Simulation summary

When CaAgFeF6 [P42nm, tetragonal] is calculated with r2SCAN+U shifted to the HSE06 gap, the refractive index at 589 nm (across c) is 1.58 and the refractive index at 589 nm (along c) is 1.59. We ran r2SCAN on SrIrTeO6 [P312, trigonal] and found that its shear modulus is 46.1 GPa, its Young's modulus is 121 GPa, its Poisson ratio is 0.31, its density is 6.51 g/cm³, its hydrostatic bulk modulus is 94.2 GPa and its universal anisotropy index is 0.92. We ran r2SCAN on Mg4CuAu2 [R-3m, rhombohedral] and found that its permittivity at 633 nm (ε1) is -14 and its permittivity at 633 nm (ε2) is 13. When LaFe2B2 [I4/mmm, tetragonal] is calculated with r2SCAN, the field gradient Vzz (La) is -22.4 ×10²¹ V/m², the field gradient's asymmetry (La) is 0.00, the quadrupole coupling size (La) is 112 MHz, the highest NQR line (La) is 24.0 MHz, the field gradient Vzz (Fe) is 3.56 ×10²¹ V/m² and the field gradient's asymmetry (Fe) is 0.00. We ran r2SCAN on Hf2ZrZnN [Cmcm, orthorhombic] and found that its field gradient Vzz (N) is 0.45 ×10²¹ V/m², its field gradient's asymmetry (N) is 0.89, its quadrupole coupling size (N) is 0.221 MHz and its highest NQR line (N) is 0.215 MHz. We ran r2SCAN+U on TlCr2SnO8 [C2/m, monoclinic] and found that its electrons per atom (filled shells, Tl 6s) is 1.9, its band centre from the Fermi level (filled shells, Tl 6s) is -4.00 eV, its electrons per atom (filled shells, Tl 6p) is 0.4, its band centre from the Fermi level (filled shells, Tl 6p) is -4.86 eV, its electrons per atom (filled shells, Cr 3d) is 3.9 and its band centre from the Fermi level (filled shells, Cr 3d) is -5.65 eV. When SrAlSi [P-6m2, hexagonal] is calculated with r2SCAN, the wavelength (dip in reflectance) is 690 nm and the reflectance (dip in reflectance) is 25 %. We ran r2SCAN on CaPdSn2 [P21/m, monoclinic] and found that its plasma frequency is 4.66 eV, its rms Fermi velocity is 7.19 ×10⁵ m/s, its resistivity times mean free path is 17.0 ×10⁻¹⁶ Ω m², its lowest plasma frequency is 3.28 eV, its highest plasma frequency is 5.35 eV and its resistivity times mean free path along best axis is 13.3 ×10⁻¹⁶ Ω m².